Computed values

At the HSE06 level, Si_B next to an adsorbed H atom in freestanding single-layer h-BN shows a thermodynamically stable charge state with the Fermi level at mid-gap of 0.00 e and an only stable charge state of 0.00 e.

At the HSE06 level, an N dangling bond plus added H (two Si back-bonds) near the Si3N4/GaN polar-face interfaces (2.5 Å into amorphous Si3N4 from interface 2 (N face, (000-1), of GaN)) (remark: one site in one model; a lower structure may be missing; a form with H as a separate proton is probably lower; not checked against measurements) shows a dissociation energy for release of a free H atom, defect charge q = 0 in both initial and final states of 4.20 eV and an E_b vs. free H atom (E_F = E_V of GaN, positive when bound) of 2.28 eV.

At the rev-vdW-DF2 level, the band of the symmetric Al-C stretch of CH3 bonded to Al (mixed with the rock of CH3 bonded to Al; one mode per cell) at the reacting site after the step O-H* + AlMe3 → O-AlMe2* + CH4 on amorphous InGaZnO4 surface with 6.9 OH groups per nm² (in-plane cell area of 1.2 nm²) (remark: such values missed their lab check in r2SCAN+rVV10; one small patch, and a learned potential made the glass; the product may have lower forms) shows a harmonic frequency of 574 1/cm.

At the G0W0@ωB97X-D3(BJ)//ωB97X-D3(BJ) level, gaseous SiMe3F (name: fluorotrimethylsilane) (remark: not checked against measurements) shows a binding energy of occupied level 8 counted down from the HOMO, degenerate levels counted once of 22.4 eV, a binding energy of occupied level 9 counted down from the HOMO, degenerate levels counted once of 23.3 eV and a binding energy of occupied level 10 counted down from the HOMO, degenerate levels counted once of 36.4 eV.

According to r2SCAN+rVV10, atomic N adsorbed on GaAs(100)-(2×2), ending in As dimers with one H each (areal density of adsorbates: 0.78 nm⁻²) (remark: not checked against measurements; at best metastable, as a reacted form is lower in r2SCAN+rVV10; a bond of the surface opens) has an E_ad (negative values indicate attraction to the surface) of -3.74 eV and an E_ads (vs. ½ N2) of 1.05 eV.

According to binary-encounter-Bethe (BEB) theory on G0W0 levels//ωB97X-D3(BJ), gaseous WCl4 (name: tungsten tetrachloride) (remark: not checked against measurements) has a total electron-impact ionization cross section Q_ion(10 eV) of 0.249 Å², a total electron-impact ionization cross section Q_ion(12 eV) of 0.570 Å², a total electron-impact ionization cross section Q_ion(15 eV) of 2.73 Å², a total electron-impact ionization cross section Q_ion(20 eV) of 7.47 Å², a total electron-impact ionization cross section Q_ion(30 eV) of 13.4 Å² and a total electron-impact ionization cross section Q_ion(50 eV) of 17.9 Å².

According to r2SCAN, (0001) cleavage through a layer of interstitial H in hexagonal SiC (silicon carbide) (No. 186) (4H polytype, H coverage 6.1 nm⁻² (1 per 2 primitive cells of the plane), neutral cell, cleaved between atomic planes 1.89 Å apart, Si-terminated on one side and C-terminated on the other) has an unrelaxed separation energy at an opening displacement of 2.2 Å of 3.171 J/m2.

At the r2SCAN+rVV10 on rev-vdW-DF2 geometries level, an ordered monolayer of the alcohol C12H26O (R-OH → RO* + H*, R = dodecyl, H* on a surface anion) on bare rutile SnO2(110) (4.66 molecules per nm², 2 per cell) (remark: not checked against measurements; sensitive to the slab's thickness; protons moved, so the layer isn't quite the equation's product) shows a reaction energy per molecule relative to the uncoated surface and gas-phase molecules (negative = favorable) of -2.47 eV.

At the r2SCAN level, a Zn atom (bonded to 4 O; 2.69 Å from the defect) at an O vacancy holding one H (charge -1; as H on metal; the missing O was bonded to 2 In and 2 Zn; nearest metals In at 1.7 Å, In at 2.1 Å, Zn at 2.3 Å, Zn at 2.3 Å and In at 3.2 Å) in amorphous mixed oxide of indium, gallium and zinc in the atomic proportions 4:2:3 (remark: not checked against measurements; a learned potential made the glass; metals trap two of the electrons, and in HSE06 such forms are almost never as stable as charge +1; without the cell's charged background, about 0.2 eV higher per unit of positive charge; with the core hole its sign may differ) shows an initial-state zinc 1s core-electron binding energy minus its mean value in the film without defects of -0.66 eV and a change in the atom's initial-state Zn 1s binding energy on introducing the defect of 0.07 eV.

According to LAK on r2SCAN geometries, an In atom (bonded to 5 O at 2.06 to 2.27 Å) in amorphous mixed oxide of indium, gallium and zinc in the atomic proportions 1:1:4 (pristine structure from quench run 6) (remark: such values missed their lab check, which had only other elements; a learned potential made the glass) has a ¹¹⁵In quadrupole coupling C_Q (eQV_zz/h) of -305 MHz.

According to LAK on r2SCAN geometries, an O atom (bonded to 4 Zn at 1.93 to 2.15 Å) (the higher in coupling of 2 such) in amorphous Ga-Zn oxide (Ga:Zn = 1:5) (defect-free, quenched sample 5) (remark: such values missed their lab check; a learned potential made the glass) has a C_Q(¹⁷O) of -2.75 MHz.

At the r2SCAN level, Ru substituting for Ni at the Σ5 (210)[001] symmetric tilt grain boundary in fluorite NiSi2 (substituting for Ni 1.9 Å from the boundary plane, one solute atom per 1.30 nm²) (remark: not checked against measurements) shows a segregation energy relative to a substitutional site in bulk NiSi2 (negative = favorable segregation) of 0.10 eV.